Simulation summary

## HfZrO4 in Pc, Al on Zr's site next to Ga on Hf's site, polar orthorhombic phase, Hf and Zr in alternate (001) planes, charge -2
r²SCAN results
remark: such values missed their lab check, which had only other elements
Zr 3d EB(defective) − EB(pristine) in the initial-state picture for an atom 3.0 Å from the defect centre: -0.24 eV
Zr 3d EB(defective) − EB(pristine) in the initial-state picture for an atom 4.5 Å from the defect centre: -0.49 eV

## monoclinic zirconia, nearest-neighbor La(Zr)–Cl(O) pair, charge 0, on the O site with 3 Zr at 2.05 to 2.16 Å
r²SCAN results
remark: such values missed their lab check, which had only other elements
Zr 3d EB(defective) − EB(pristine) in the initial-state picture for an atom 2.8 Å from the defect centre: 0.00 eV
Zr 3d EB(defective) − EB(pristine) in the initial-state picture for an atom 2.9 Å from the defect centre: 0.09 eV
Zr 3d EB(defective) − EB(pristine) in the initial-state picture for an atom 4.2 Å from the defect centre: 0.04 eV
Zr 3d EB(defective) − EB(pristine) in the initial-state picture for an atom 5.7 Å from the defect centre: -0.18 eV